First-principles data

We ran r2SCAN-D4//ωB97X-D3(BJ) on the gas-phase reaction of CuI with CH4 giving the oxidative-addition product CuH(CH3)I (remark: the same calculation in ωB97M-V missed its lab check on transition metals' reaction enthalpies; a species has a lower, rearranged form; a species is a high-lying triplet, not what would really form) and found that its ΔH_rxn at 298 K is 183.4 kJ/mol.
When Al(N(CH3)2)3 + HBr → Al(N(CH3)2)2Br + HN(CH3)2 (gas phase) is calculated with ωB97M-V//ωB97X-D3(BJ), the ΔH_rxn at 298 K is -79.8 kJ/mol, the Δ_rG(100 °C, 1 bar) is -94.2 kJ/mol, the Δ_rG(200 °C, 1 bar) is -98.0 kJ/mol, the Δ_rG(300 °C, 1 bar) is -101.6 kJ/mol and the Δ_rG(400 °C, 1 bar) is -105.2 kJ/mol.
When the gas-phase ligand exchange HfH(CH3O)3 + AlH3 → HfH2(CH3O)2 + AlH2(CH3O) is calculated with PW6B95-D3(BJ)//ωB97X-D3(BJ) (remark: not checked against measurements), the ΔH_rxn at 298 K is 48.2 kJ/mol.
When the silylation Ru(CH2CHCH2)2(cod) + SiH4 = Ru(CH2CHCH2)(SiH3)(cod) + CH3CHCH2, gas phase (cod: 1,5-cyclooctadiene) is calculated with PW6B95-D3(BJ)//ωB97X-D3(BJ) (remark: not checked against measurements), the ΔH_rxn at 298 K is 15.7 kJ/mol.
When the gas-phase silylation Ru(acac)2(CO)2 + SiH2Cl2 → Ru(SiHCl2)(acac)(CO)2 + Hacac (Hacac: acetylacetone (enol), acac: acetylacetonate) is calculated with r2SCAN-D4//ωB97X-D3(BJ) (remark: not checked against measurements), the ΔH_rxn at 298 K is -10.1 kJ/mol.
When the gas-phase abstraction Ti(N(CH3)2)2Cl2 + SiH3 → Ti(N(CH3)2)2Cl + SiH3Cl is calculated with PW6B95-D3(BJ)//ωB97X-D3(BJ) (remark: the same calculation in ωB97M-V missed its lab check on transition metals' reaction enthalpies), the ΔH_rxn at 298 K is -24.4 kJ/mol.
When the gas-phase reaction between Ti(N(CH3)2)4 and SiH2Cl2 that forms TiH(N(CH3)2)3 and SiHCl2N(CH3)2 is calculated with PBE0-D3(BJ)//ωB97X-D3(BJ) (remark: not checked against measurements), the ΔH_rxn at 298 K is 21.7 kJ/mol.
We ran PBE0-D3(BJ)//ωB97X-D3(BJ) on the gas-phase abstraction Ir(cod)Cp + CH3 → Ir(cyclo[CH2CH2CHCHCH2CHCHCH])Cp + CH4 (cod: 1,5-cyclooctadiene) (remark: the same calculation in ωB97M-V missed its lab check on transition metals' reaction enthalpies) and found that its ΔH_rxn at 298 K is -58.1 kJ/mol.
When the gas-phase reaction of Ru(C6H6) with HBr giving the oxidative-addition product RuH(C6H6)Br is calculated with PBE0-D3(BJ)//ωB97X-D3(BJ) (ωB97X-V for some structures) (remark: the same calculation in ωB97M-V missed its lab check on transition metals' reaction enthalpies), the ΔH_rxn at 298 K is -243.2 kJ/mol.
We ran PW6B95-D3(BJ)//ωB97X-D3(BJ) on Mo(OH)Cl4 + H2O → Mo(OH)2Cl3 + HCl (gas-phase protonolysis) (remark: the same calculation in ωB97M-V missed its lab check on transition metals' reaction enthalpies) and found that its ΔH_rxn at 298 K is 0.9 kJ/mol.
When the gas-phase protolysis Nb(N(CH3)2)5 + HCOOH → Nb(N(CH3)2)4(HCOO) + HN(CH3)2 is calculated with ωB97M-V//ωB97X-D3(BJ) (remark: this method missed its lab check on transition metals' reaction enthalpies), the ΔH_rxn at 298 K is -98.6 kJ/mol, the Δ_rG(100 °C, 1 bar) is -102.7 kJ/mol, the Δ_rG(200 °C, 1 bar) is -103.6 kJ/mol, the Δ_rG(300 °C, 1 bar) is -104.4 kJ/mol and the Δ_rG(400 °C, 1 bar) is -105.2 kJ/mol.
When the gas-phase protolysis IrF6 + (CH3)2NNH2 → Ir(CH3N(CH3)NH)F5 + HF is calculated with PBE0-D3(BJ)//ωB97X-D3(BJ) (remark: the same calculation in ωB97M-V missed its lab check on transition metals' reaction enthalpies; spin-contaminated; strong spin-orbit coupling is left out), the ΔH_rxn at 298 K is -246.5 kJ/mol.